compound	symmetry	case	method	remark	result
freestanding ZrO2 membrane with (110) faces and 8 cation layers, derived from the polar oIII polymorph (Pca2_1)	-	polar axis c, with 3 × (O added as a peroxide) on each face per 37 Å² cell	r2SCAN+rVV10	not checked against measurements; the k-mesh can miss a band edge	electron affinity (EA) based on the bulk conduction band edge, averaged over the top and bottom surfaces 3.70 eV
bixbyite In2O3	-	indium monovacancy (V_In), on the In site with 6 O neighbours at a mean 2.19 Å, net spin 2 μB at charge +1 and 1 μB at charge 0	HISS	the same atoms are lower as another defect; such values missed their lab check	Franck–Condon relaxation energy in charge state +1 after a vertical transition from charge state 0 1.20 eV; Huang–Rhys factor on the q = +1 potential energy surface, starting from the q = 0 structure 37; effective phonon energy at charge +1, +1/0 configuration coordinate 28 meV; Franck–Condon relaxation energy in charge state 0 after a vertical transition from charge state +1 1.27 eV; Huang–Rhys factor on the q = 0 potential energy surface, starting from the q = +1 structure 36; effective phonon energy at charge 0, +1/0 configuration coordinate 32 meV
isolated system of one neutral carbon atom and one neutral rubidium atom	-	lowest electronic state found, relative to the separate atoms	scalar-relativistic Hartree-Fock	not checked against measurements	interaction energy ΔE_int at 0.125 Å 10433.1 eV; interaction energy ΔE_int at 0.15 Å 7521.6 eV; interaction energy ΔE_int at 0.2 Å 4347.4 eV; interaction energy ΔE_int at 0.25 Å 2809.0 eV; interaction energy ΔE_int at 0.3 Å 1922.2 eV; interaction energy ΔE_int at 0.35 Å 1328.3 eV
ZnInGaO4	R3m	indium-site iron (Fe_In), ordered model, neutral, 5 unpaired electrons, 1e20 defects/cm³, averaged over directions	r2SCAN + T-matrix and Boltzmann transport	this method missed its lab check; leaves out scattering by the defect's spin or reorientation; the real, disordered material conducts heat much less well	lattice thermal conductivity at 300 K with defect scattering from the mass difference only 23.8 W/(m K); lattice thermal conductivity κL at 300 K including only the force-constant perturbation of the defect 23.9 W/(m K)
thermal ALD cycle TaI5 → purge → SiHCl3 → purge → H2 → purge for TaSi2 on the Si-terminated (10-12) surface of TaSi2	-	doses: 10 Pa for 2 s then 100 Pa for 10 s then 100 Pa for 10 s, with 5 s purges	a mean-field microkinetic model on RPBE//rev-vdW-DF2 (worse than guessing on published processes)	this model missed its lab check; growth from the precursor alone may be false; saturation is unsure, as dense layers rebuild the surface; no growth of TaSi2; that may be false, as this functional puts deposition too far uphill	net GPC (Si, 200 °C) 0.00 atoms/nm²; net GPC (Ta, 200 °C) 0.00 atoms/nm²
Mg substituting for Al at the Σ3 (112)[1-10] symmetric tilt grain boundary in CsCl-type NiAl	-	2.49 solute atoms per nm²	r2SCAN + Landauer transport	this method missed its lab check on pure metals' clean boundaries; may not be converged	solute contribution to the specific grain boundary resistance 0.027 fΩ m²; area-specific resistance 0.317 fΩ m²; average probability of electron reflection 24.9 %; area-normalized Landauer conductance 0.7858 ×10¹⁵ S/m²
clean GaN(0001)-2×2 with Ga adatoms, strained by −3.0% in its plane	-	neutral Al atom on Ga's site, 0.99 nm² cell	r2SCAN+rVV10	-	Bader charge of the Al atom (in an adatom's place) 1.06 e; Bader charge of the Al atom (in the top atomic layer (a site that bears an adatom)) 2.29 e; Bader charge of the Al atom (in the top atomic layer (a threefold site)) 2.45 e; Bader charge of the Al atom (in the third atomic layer) 2.50 e; Bader charge of the Al atom (in the fifth atomic layer) 2.50 e
regular Si-Si bond with added N near the interface of nitrided SiO2 on Si(001)	-	1.2 Å into the Si from interface 1	TASK	one site in one model; the same calculation in HSE06 missed its lab check	0/-1 trap level above the silicon valence band edge 0.37 eV